Simulation summary

When CsHoZnTe3 (Cmcm) is calculated with r²SCAN and r²SCAN+rVV10, the electronic permittivity is 6.11, the ionic permittivity is 5.31, the refractive index is 2.47, the birefringence is 0.414, the reflectance below the gap is 0.180 and the electronic polarisability is 31.8 Å³ per formula unit.

We ran hybrid DFT (HSE06) on SrAgBiSe3 (P21/m) and found that its electronic permittivity is 8.61, its refractive index is 2.93, its birefringence is 0.383, its reflectance below the gap is 0.242 and its electronic polarisability is 27.7 Å³ per formula unit.

We ran r²SCAN and HSE06 on Ba2VS3F2 (Pnma) and found that its electronic permittivity is 4.25, its ionic permittivity is 5.79, its refractive index is 2.06, its birefringence is 0.139, its reflectance below the gap is 0.120 and its electronic polarisability is 22.9 Å³ per formula unit.

When Sr2YNi2AlO7 (Ima2) is calculated with hybrid DFT (HSE06), the electronic permittivity is 3.73, the refractive index is 1.93, the birefringence is 0.090, the reflectance below the gap is 0.101 and the electronic polarisability is 19.0 Å³ per formula unit.

When Sr3Ga3Ge2SbO14 (P321) is calculated with DFT (r2SCAN), the electronic permittivity is 3.25, the ionic permittivity is 9.80, the refractive index is 1.80, the birefringence is 0.026, the reflectance below the gap is 0.082 and the electronic polarisability is 31.9 Å³ per formula unit.

We ran r²SCAN and r²SCAN+rVV10 on Ag4Hg3Sn2Se9 (P1) and found that its electronic permittivity is 9.30, its ionic permittivity is 6.41, its refractive index is 3.05, its birefringence is 0.235, its reflectance below the gap is 0.256 and its electronic polarisability is 85.0 Å³ per formula unit.

We ran r²SCAN and r²SCAN+rVV10 on Ba3V2S8 (R-3m) (remark: has imaginary modes) and found that its electronic permittivity is 6.38, its refractive index is 2.53, its birefringence is 0.155, its reflectance below the gap is 0.187, its electronic polarisability is 51.4 Å³ per formula unit and its highest polar longitudinal frequency is 554 cm-1.

We ran DFT (r2SCAN) on Dy2ZnS4 (Pnma) and found that its electronic permittivity is 5.52, its ionic permittivity is 8.10, its refractive index is 2.35, its birefringence is 0.015, its reflectance below the gap is 0.162 and its electronic polarisability is 24.0 Å³ per formula unit.